Simulation summary

According to GGA-PBE, the MnFe₃(010) surface (space group Cmmm) (6.0 Å thick film) (remark: doubtful) has a density of states N(E) averaged over approximately E_F ± 0.2 eV of 1.175 states/eV per atom, an electron spin polarization in an energy window around E_F of -25.13 % and a maximum site-projected spin moment of 2.533 μB.
At the DFT-LDA level, a neutral S vacancy (V_S) in 1T-titanium(IV) sulfide (biaxial ε_∥ = +3% on (0001), 27 atoms/cell) shows a density of states N(E) averaged over approximately E_F ± 0.4 eV of 0.379 states/eV per atom.
At the GGA-PBE level, the HfZrNbN₃(010) surface (space group Imm2) (6.7 Å thick film) (remark: doubtful) shows a density of states N(E) averaged over approximately E_F ± 0.2 eV of 0.365 states/eV per atom.
According to PET-OMat-S (machine-learned potential), MgPb (space group C2/m) has a volume per atom of 26.8 A^3/atom.
At the GGA-PBEsol level, Zn substituting for Au in AgPd2AuSn2 (space group P-3m1) (1 in 6) shows an a-axis length of 4.645 Å, a lattice parameter c of 5.646 Å, an average of the 14 shortest interatomic distances from the doping site of 2.951 Å and a ΔV_atom/V_atom of -0.202 %.
At the GGA-PBE level, Ba3Sr2Ta2Nb2O15 (space group P3m1) (remark: doubtful: it includes the strain energy of another functional's geometry) shows a mixing energy relative to Ba₅Ta₂Nb₂O₁₅ and Sr₅Ta₂Nb₂O₁₅ in the P3̄m1 structure of 9.332 meV/atom.
At the HSE06@PBE level, a sheet of BN (space group Fmm2) (1 layer) shows a calculated E_g of 5.65 eV. When BN (hexagonal, P63/mmc) is measured, the band gap is 5.9 eV (monolayer, 298 K, approximate value).
At the GGA-PBEsol level, In2AlGaO6 (space group R3) shows a relative permittivity ε_r (electronic contribution, averaged over directions) of 4.441, a long-wavelength refractive index n_∞ averaged over polarisation directions of 2.107 and a Δn (n_e − n_o) of -0.069.
At the GGA-PBEsol level, K substituting for Tl (K_Tl) in thallium(I) hexafluorophosphate (space group R3̄m) (on 1 of 4 sublattice sites) shows a calculated largest spacing between adjacent energy levels near the Fermi level of 6.069 eV and a calculated occupied-unoccupied gap of 6.069 eV.
According to r2SCAN+D4, Cl substituting for Se (Cl_Se) in antifluorite dilithium selenide (on 1 of 16 sublattice sites) (remark: doubtful) has a net spin magnetic moment per cell of 0.083 μB and a maximum site-projected spin moment of 0.001 μB.
According to GGA-PBEsol, Cd₃HgSTeSe₂ (space group Cm) has a theoretical density of 6.167 g/cm³, an average nearest-neighbour interatomic distance of 2.602 Å, an a-axis length of 8.655 Å, a lattice parameter b of 8.681 Å, a lattice parameter c of 6.131 Å and an interaxial angle β in the conventional cell of 90.03 deg.
At the SevenNet-l3i5 (machine-learned potential) level, ordered TaAs₀.₅P₀.₅ (space group Imm2) shows a K_0 of 185 GPa.